Computed values

[r2SCAN] monoclinic (P21/c) Hf0.5Zr0.5O2 with Al on 3.12% and Y on 3.12% of cation sites and compensating vacancies on 1.56% of O sites, zero pressure, one Hf15Zr15AlYO63 SQS (remark: not checked against measurements): ε∞ (mean) = 4.62
[rev-vdW-DF2] Si(001)-(2×1) surface covered with adsorbed hydrogen, band of the Ge-H stretch of GeH bonded to B, Ge and two Si (one mode per cell) at the reacting site after the step BH3(g) + H* → BH2* + H2(g) (at a surface Ge atom next to Ge), supercell cross-section 2.4 nm² (remark: not checked against measurements; the product may have lower forms): integrated IR absorption intensity per cell, polarised along the surface normal = 13 km/mol
[RPBE on r2SCAN geometries] Ti5Si3 in P63/mcm, hexagonal, dissolved Ru, Δμi ≤ 0 and vacancy E_f ≥ 0 as the only bounds on the rich limits, no limits from other compounds (remark: not checked against measurements): Ti-rich equilibrium activation enthalpy of interstitial diffusion, with its most stable site as the zero of energy = 1.81 eV, Si-rich equilibrium activation enthalpy of interstitial diffusion, with its most stable site as the zero of energy = 2.70 eV
[r2SCAN+rVV10//rev-vdW-DF2] COOH on the mixed cobalt/silicon-terminated CoSi (100) surface (remark: the same calculation in rev-vdW-DF2 missed its lab check; the slab's lower magnetic state isn't used): formation energy referenced to gas-phase H2O, CH4 and H2 = 1.06 eV